First-principles data

AM05 run on ordered Cd0.75Hg0.25S0.5Te0.5 (P3m1), (11-20) facet, 6.5-Å-thick slab finished: VBM depth below vacuum = 5.5 eV
HISS+SOC run on ordered Cs0.2Rb0.8Br (I4/mmm), (001) facet, 17.3-Å-thick slab finished: VBM depth below vacuum = 6.8 eV
r2SCAN+D3(BJ) run on tetragonal perovskite Cl3CsSr, (100) facet, 3.9-Å-thick slab finished: VBM depth below vacuum = 6.7 eV
HSE06 hybrid DFT run on BaO4S (Pnma), (001) facet, 10.7-Å-thick slab finished: VBM depth below vacuum = 7.8 eV
DFT (PBEsol) run on TiMnO4 (I-4m2), (100) surface, 7.4 Å film finished: VBM depth below vacuum = 6.2 eV
rVV10 run on HfPt2Se3Te3 (Cm), two-dimensional (2D) nanosheet, 2-layer stack finished: VBM depth below vacuum = 4.8 eV
MS-B86bl run on Hg2MgTe3 (Cc), (010) facet, 13.7-Å-thick slab finished: VBM depth below vacuum = 5.0 eV
r2SCAN+D3(BJ) run on Ca3N2 (P-3m1), (10-11) facet, 17.8-Å-thick slab finished: VBM depth below vacuum = 2.5 eV
HSE06 hybrid DFT run on AsCaLi, film, in (001) orientation,, thickness ~8 Å, Sr replacing the outermost Ca atoms finished: VBM depth below vacuum = 2.3 eV
HSE06 hybrid DFT run on ordered Sn0.25Ge0.75 (C2), (100) facet, film thickness: 10.4 Å, termination: H finished: VBM depth below vacuum = 4.7 eV
DFT-LDA run on ordered GeSe0.5Te0.5 (R3m), (11-20) facet, 4.1-Å-thick slab finished: VBM depth below vacuum = 5.0 eV
DFT (PBEsol) run on ordered Sc2S2.5Se0.5 (C2/m), (010) facet, 5.5-Å-thick slab finished: VBM depth below vacuum = 5.2 eV
HSEsol run on Pb3S2I2, (110) film, about 12 Å thick (on the ordered crystal's own axes) finished: VBM depth below vacuum = 5.8 eV
r2SCAN+D3(BJ)-ATM run on Ba4N2HBr (R-3m), (11-20) surface, 10.0 Å film finished: VBM depth below vacuum = 2.3 eV
WC run on O3TiZn (Cmc21), (010) facet, 13.7-Å-thick slab finished: VBM depth below vacuum = 5.9 eV
r2SCAN meta-GGA run on Al3As5BIn (R3m), (11-20) facet, 3.9-Å-thick slab finished: VBM depth below vacuum = 5.5 eV
HISS+SOC run on CdHg2S3 (Cmc21), (100) surface, 6.2 Å film finished: VBM depth below vacuum = 6.8 eV
r2SCAN+D3(BJ) run on BaO3Pd (P63mc), (10-10) facet, 9.8-Å-thick slab finished: VBM depth below vacuum = 4.0 eV
DFT-LDA run on AgCl, film, in (001) orientation,, thickness ~8 Å, Rb replacing the outermost Ag atoms (remark: doubtful: the pseudopotential, basis or grid may have caused an error) finished: VBM depth below vacuum = 0.6 eV
r2SCAN meta-GGA run on O2Pb (Pnma), (001) facet, 5.6-Å-thick slab finished: VBM depth below vacuum = 7.5 eV
LAK run on HfSn2GeO8 (Cmmm), (010) surface, 10.0 Å film finished: VBM depth below vacuum = 7.5 eV
r2SCAN meta-GGA run on Fr2Pd3Te4 (Fmmm), (110) facet, 11.9-Å-thick slab finished: VBM depth below vacuum = 3.3 eV
DFT-LDA run on MgGaAs (C2), (100) surface, 11.1 Å film finished: VBM depth below vacuum = 4.4 eV
HSE06+D3 run on PbMn2I6 (C2/m), sheet, 2 layers finished: VBM depth below vacuum = 6.6 eV